DFT results

compound, system, theory, remark, result
amorphous indium gallium zinc oxide with an atomic ratio of In:Ga:Zn = 1:3:2, "Ga atom (neighbours O at 1.84, 1.84 and 1.90 Å; H at 1.58 Å; nearest metal In at 3.00 Å; 1.58 Å from the defect) at an O vacancy holding one H (charge -1; as H on metal; the missing O was bonded to 2 In and 1 Ga; nearest metals In at 1.4 Å, In at 1.8 Å, Ga at 2.3 Å, Zn at 3.4 Å and Zn at 3.4 Å)", HSE06 on r2SCAN geometries, "such values missed their lab check; a learned potential made the glass; metals trap two of the electrons, and in HSE06 such forms are almost never as stable as charge +1", ⁷¹Ga quadrupolar coupling constant C_Q -16.4 MHz; asymmetry parameter of the nuclear quadrupole interaction 0.85
amorphous Ga-Zn oxide (Ga:Zn = 5:1), "Ga atom (bonded to 4 O at 1.85 to 1.87 Å) (the lower in coupling of 2 such), defect-free, quenched sample 2", LAK on r2SCAN geometries, such values missed their lab check; a learned potential made the glass, ⁷¹Ga quadrupolar coupling constant C_Q 14.4 MHz
non-crystalline InGaZnO4, "Ga atom (bonded to 4 O; 2.94 Å from the defect) at interstitial H (charge -1; as a hydroxyl; nearest metals Zn at 2.3 Å, Ga at 2.5 Å, Zn at 2.8 Å, Ga at 2.9 Å and Ga at 3.2 Å)", LAK on r2SCAN geometries, "such values missed their lab check; a learned potential made the glass; it may ionize in a larger cell; metals trap two of the electrons, and in HSE06 such forms are almost never as stable as charge +1; includes a lasting rearrangement of the glass", ⁷¹Ga quadrupolar coupling constant C_Q -13.5 MHz
amorphous indium gallium zinc oxide with an atomic ratio of In:Ga:Zn = 10:1:1, "Ga atom (bonded to 5 O; 3.50 Å from the defect) at interstitial H (charge +1; as a hydroxyl; nearest metals In at 2.5 Å, In at 2.6 Å, In at 2.7 Å, In at 2.9 Å and In at 3.1 Å)", HSE06 on r2SCAN geometries, such values missed their lab check; a learned potential made the glass; includes a lasting rearrangement of the glass, ⁷¹Ga quadrupolar coupling constant C_Q 7.4 MHz
non-crystalline Ga2O3, "Ga atom (bonded to 5 O at 1.81 to 2.11 Å), defect-free, quenched sample 1", LAK on r2SCAN geometries, such values missed their lab check; a learned potential made the glass, ⁷¹Ga quadrupolar coupling constant C_Q 22.0 MHz
amorphous indium gallium zinc oxide with an atomic ratio of In:Ga:Zn = 2:1:1, "Ga atom (bonded to 4 O; 3.70 Å from the defect) at interstitial H (charge -1; as H on metal; nearest metals Ga at 1.9 Å, In at 2.0 Å, Zn at 2.5 Å, In at 3.0 Å and In at 3.1 Å)", LAK on r2SCAN geometries, such values missed their lab check; a learned potential made the glass; usually not the lowest form at this charge, ⁷¹Ga quadrupolar coupling constant C_Q 15.6 MHz
amorphous indium gallium zinc oxide with an atomic ratio of In:Ga:Zn = 4:1:1, "Ga atom (bonded to 4 O; 3.92 Å from the defect) at an O vacancy holding one H (charge +1; as H on metal; the missing O was bonded to 3 In and 1 Ga; nearest metals In at 2.2 Å, In at 2.2 Å, In at 2.3 Å, Ga at 2.4 Å and In at 3.1 Å)", HSE06 on r2SCAN geometries, such values missed their lab check; a learned potential made the glass, ⁷¹Ga quadrupolar coupling constant C_Q 14.6 MHz